Q: What does HSE06 on r2SCAN geometries give for an O atom (bonded to 1 In and 3 Zn at 1.87 to 2.24 Å) in amorphous InGaZnO4 with a low mass density of 4.75 g cm⁻³ (melt-quench model no. 3, without defects) (remark: such values missed their lab check; a learned potential made the glass)?
A: The ¹⁷O NMR quadrupolar coupling parameter C_Q is 4.15 MHz.